Rh2NiAl (space group Fm-3m, No. 225), Au substituting for Ni, 1 in 8 by PBEsol+DMFT -> maximum PM-phase persistent d-shell moment 0.597 μB, largest instantaneous d-shell magnetic moment 1.185 μB
ordered Cd0.75Hg0.25Se0.5Te0.5 (space group Pm, No. 6), Sb substituting for Se (next to 3 Cd and 1 Hg), 1 in 8 by MS-B86bl (remark: doubtful: it includes the strain energy of another functional's geometry) -> substitutional energy 1.60 eV
YRhPdIn (space group F-43m, No. 216) by r²SCAN+D3(BJ)-ATM+SOC -> electronic density of states near the Fermi level (within about 0.2 eV) 0.643 states/eV per atom, mean magnitude of the group velocity on the Fermi surface 5.026 10⁵ m/s
Ir5CoAl4 (space group P4/mmm, No. 123), (1 1 0) slab, 8.4 Å film by HSE06 (remark: doubtful) -> work function Φ 4.95 eV
VPtSe4 (space group C2/m, No. 12), nanosheet, 1 layer by rVV10 (remark: doubtful: the cells may differ in a second way, such as a distortion that only some of them made, so their differences needn't come from the stated change) -> conduction band minimum below the vacuum level 4.91 eV
TaCo2Al (space group Fm-3m, No. 225), Ir substituting for Co, 1 in 16 by BEEF-vdW (remark: doubtful: it includes the strain energy of another functional's geometry) -> substitutional energy -0.38 eV
Pd2CuAl3 (space group P-3m1, No. 164), (11-20) slab, 4.3 Å film by PBEsol -> theoretical bandgap 0.00 eV
PdNi2Sn4 (space group C2/m, No. 12) by PBEsol -> heat of formation -0.37 eV per atom
ordered ZrS0.5Se0.5Te (space group Pm, No. 6), nanosheet, 1 layer by HSE06+D3(BJ) -> conduction band minimum below the vacuum level 4.79 eV
TaTi5O12 (space group C2/m, No. 12), neutral Ti vacancy (site 3 of 3), 36-atom cell, from the pure elements by HSE06 (remark: doubtful: it includes the strain energy of another functional's geometry) -> defect formation energy 10.65 eV
W2B (space group I4/mcm, No. 140) by HSE06 -> electronic density of states near the Fermi level (within about 0.4 eV) 0.411 states/eV per atom
V6Ni3Pt (space group Amm2, No. 38) by r²SCAN (remark: doubtful: the cell and its end members may not have kept one structure) -> excess enthalpy over a mechanical mixture of I4/mmm V3Ni2 and I4/mmm V3Pt2 -6.606 meV atom⁻¹
Sc4Ga2O, (100) film, about 8 Å thick (on the ordered crystal's own axes), with Lu for the outermost Sc by HSE06 -> work function Φ 3.22 eV
MgAgP (space group F-43m) by r²SCAN -> hole conductivity effective mass (directional harmonic mean) 0.146 m0
La2CoNiN (space group P4/mmm, No. 123), neutral antisite Co on the La sublattice, 30-atom cell by PBEsol -> electronic density of states near the Fermi level (within about 0.4 eV) 0.730 states/eV per atom, spin polarization near the Fermi level -9.25 %, total spin moment m_s of the cell 1.879 μB, maximum atom-resolved spin moment 1.371 μB
FrCuO (space group Cmcm, No. 63) by HISS+SOC -> theoretical minimum direct band gap 2.509 eV, hole conductivity effective mass (directional harmonic mean) 0.918 m0